Compound	Space group	Case	Theory	Remark	Result
initially clean anatase TiO$_{2}$(001) after adsorption of 7.0 HCl/nm²	-	removal of one surface atom as H2O(g), A = 1.28 nm² per surface cell	r²SCAN+rVV10	not checked against measurements; a rebuilt layer, which a real surface needn't reach; an upper bound; the starting surface has a lower form	removal energy (at the easiest site found, with any ligands taken from the surface) 1.12 eV
tetragonal ordered In$_{0.5}$Al$_{0.5}$P	#115	beryllium-on-aluminum substitution (BeAl), μ$_{i}$ = μ$_{i}$(pure element) for every species	HSE	not checked against measurements	formation energy with Fermi level in mid gap 0.99 eV; most stable charge with Fermi level in mid gap -1 e; formation energy with Fermi level at valence band top (charge 0) 1.93 eV; formation energy with Fermi level at valence band top (charge -1) 2.13 eV
pre-reaction complex of the gas-phase ligand exchange Ta(CH$_{3}$)Cl$_{4}$ + Al(CH$_{3}$)$_{3}$ → Ta(CH$_{3}$)$_{2}$Cl$_{3}$ + Al(CH$_{3}$)$_{2}$Cl	-	singlet state	PW6B95-D3(BJ)//ωB97X-D3(BJ)	not checked against measurements	enthalpy at 298 K relative to the separated reactants -30.6 kJ/mol
Si$_{2}$Cl$_{6}$ adsorbed on the Si-terminated NiSi$_{2}$(111) surface precovered with 15.6 Si atoms/nm²	-	lateral cell area: 1.15 nm²	rev-vdW-DF2	-	net Bader charge on the adsorbate -0.09 e; work function change on adsorption -0.13 eV; highest harmonic wavenumber of the adsorbate 582 cm-1
cubic Mo	#229	Mn–Mn solute pair (both atoms on Mo lattice sites), 108-site supercell, r = 3.11 Å, lattice-site spacing 3.15 Å, 4 shared neighbours of the host, ↑↑ moments	r²SCAN	-	change in the relaxation volume on pairing 0.0 Å³; largest displacement of a host atom 0.03 Å; Bader charge of Mn 0.24 e; shortest Mn-Mo distance 2.73 Å; displacement of Mn off the lattice site 0.02 Å
InGaZnO$_{4}$ (space group R3m) doped with 3.1×10²¹ cm⁻³ B on 25% of the Zn sites	-	crystal with Ga and Zn in separate layers, periodic array of neutral dopants, at the undoped r2SCAN lattice, a competing form, site symmetry 3m	r²SCAN	not checked against measurements	energy relative to the preferred form with site symmetry m 0.17 eV; mean nearest-neighbor distance of B 1.545 Å; shortest nearest-neighbor distance of B 1.529 Å; longest nearest-neighbor distance of B 1.551 Å; displacement of B from the lattice site 0.05 Å
gaseous WCl5(OEt)	-	name: pentachloro(ethoxo)tungsten	G0W0@ωB97X-D3(BJ)//ωB97X-D3(BJ)	not checked against measurements	binding energy of occupied level 1 (counted from the highest, with levels of like energy grouped) 10.8 eV; binding energy of occupied level 2 (counted from the highest, with levels of like energy grouped) 11.5 eV; binding energy of occupied level 3 (counted from the highest, with levels of like energy grouped) 11.7 eV; binding energy of occupied level 4 (counted from the highest, with levels of like energy grouped) 11.7 eV; binding energy of occupied level 5 (counted from the highest, with levels of like energy grouped) 11.9 eV; binding energy of occupied level 6 (counted from the highest, with levels of like energy grouped) 13.1 eV
wurtzite AlN	#186	tantalum-on-aluminum substitution (TaAl), charge -1, spin 3/2, about Cs symmetry, nucleus: Ta with 5 N at 2.08 to 2.79 Å, part of the defect and with the most spin	DD-PBE0 on HSE06 geometries	transition-metal guests' couplings missed their lab check; sensitive to the k-mesh; rough, as it's sensitive to the k-mesh; the orbital term is left out, and may be large; the isotropic part lacks core polarization	axial ¹⁸¹Ta hyperfine coupling b (A∥ = a + 2b) 28.3 MHz